First-principles data

At the HSE06 hybrid DFT level, an O atom (bonded to 1 Ga at 1.80 Å, 1 Hf at 1.98 Å and 1 In at 2.23 Å; 2.2 Å from the defect's centre; 0.8 Å into the amorphous InGaZnO4 from the interface) at an O vacancy (charge +2; 0.9 Å into the amorphous InGaZnO4 from the interface) in a stack of amorphous HfO2 film on amorphous InGaZnO4 (remark: one small model of the interface; includes a wider rearrangement of the stack) shows an intrinsic-atomic-orbital (IAO) charge of O (ground state) of -0.75 e.
According to HSE06 hybrid DFT, an O atom (bonded to 1 Si at 1.67 Å and 2 Al at 1.76 to 1.79 Å; 3.1 Å from the defect's centre; 2.3 Å into the amorphous Al2SiO5 from the interface at the Ga face (0001) of GaN) at a Ga dangling bond (backed by three N) with added Cl (charge 0; 0.1 Å into the GaN from the interface at the Ga face (0001) of GaN) in a stack of Al2SiO5 on (0001) GaN (remark: one small model of the interface; includes a wider rearrangement of the stack) has an intrinsic-atomic-orbital (IAO) charge of O (ground state) of -0.91 e.